| Formula | Symmetry | Functional | ΔH_mix relative to K₄Au₂PBi (Amm2) and K₄Au₂PSb (Amm2) [meV/atom] |
|---|---|---|---|
| K₈Au₄P₂BiSb | #44 | hybrid DFT (HSE06) | 0.142 |